Computed values

- AgP3O6 (P2/m, no. 10): SevenNet-l3i5 (machine-learned potential) highest Gamma-point phonon wavenumber of the calculated cell 867.9 1/cm